Calculated properties

r2SCAN predicts that BaCd2(PO4)2 (R-3) has a volume per atom of 13.2 A^3/atom.

r2SCAN gives HfCoRhSn (F-43m) a volume per atom of 16.2 A^3/atom.

r2SCAN gives Y4SnGe2 (I-42d) a volume per atom of 26.1 A^3/atom.

r2SCAN+U gives CuNiPuO6 (P42nm) a volume per atom of 11.1 A^3/atom.

r2SCAN predicts that Ti4Pd5Zn (P4/mmm) has a volume per atom of 15.1 A^3/atom.

r2SCAN predicts that HfTa(AsO4)3 (R3c) has a volume per atom of 16.5 A^3/atom.

r2SCAN predicts that Zr2MnIn (Pmma) has a volume per atom of 20.7 A^3/atom.

r2SCAN gives BaAgIn2Ga (I4mm) a volume per atom of 26.1 A^3/atom.

r2SCAN predicts that Mg2ScTa3N6 (C2/m) has a volume per atom of 10.5 A^3/atom.

r2SCAN predicts that Y2MgCu (P4/mmm) has a volume per atom of 24.4 A^3/atom.

r2SCAN+U predicts that Ca4Ni5Te3O18 (C2/c) has a volume per atom of 12.2 A^3/atom.

r2SCAN gives Tl2IrF6 (I4/mmm) a volume per atom of 17.5 A^3/atom.

r2SCAN+rVV10 gives C6H14N8O4S2 (C2/c) a volume per atom of 9.6 A^3/atom.

r2SCAN+rVV10 gives Rb2TeSe (Pnma) a volume per atom of 37.4 A^3/atom.

r2SCAN predicts that Sc2HfZrP4 (P2/m) has a volume per atom of 18.4 A^3/atom.

r2SCAN predicts that VNi15Ge4 (P4/mmm) has a volume per atom of 11.0 A^3/atom.

r2SCAN predicts that BaAu2Si2 (Fddd) has a volume per atom of 23.0 A^3/atom.

r2SCAN predicts that ZrCu2 (I4/mmm) has a volume per atom of 15.2 A^3/atom.

r2SCAN predicts that ZrIn6 (Fm-3m) has a volume per atom of 25.0 A^3/atom.

r2SCAN predicts that BaPd3In (Imma) has a volume per atom of 23.8 A^3/atom.

r2SCAN+rVV10 gives ZnPSeS2 (C2/m) a volume per atom of 21.0 A^3/atom.

r2SCAN+rVV10 gives Ba3As2 (I-42d) a volume per atom of 37.1 A^3/atom.

r2SCAN gives Ti4FeIr5 (P4/mmm) a volume per atom of 14.6 A^3/atom.

r2SCAN gives Rh4BiSb12 (Im-3) a volume per atom of 24.3 A^3/atom.